Simulation summary

K2CaBr4, thin film exposing the (100) face, ~12 Å thick, indexed on the ordered crystal's axes, outermost Br replaced by I by HSE06 → calculated band gap 4.98 eV
CaY2O2 (space group I4/mmm), (100) surface, 5.8 Å film by r²SCAN → mean distance to the nearest neighbour 2.433 Å, distance between the film's outermost nuclei 3.779 Å, shortest distance between two atoms 2.152 Å
quartz (SiO2) (space group P3221), Er_Si defect, site fraction 1/9 by GGA-PBEsol → calculated widest gap near the Fermi level 4.700 eV, calculated gap between filled and empty levels 0.320 eV; vs measured: undoped SiO2 (quartz, P3121): band gap = 9.0 eV (approximate)
(100) monoclinic Fe3Pt4Ni2 surface (space group C2/m), 15.7 Å slab by HSE06 (remark: doubtful: the result may have an error that comes from the set-up or the analysis) → largest spin moment on one atom 3.650 μB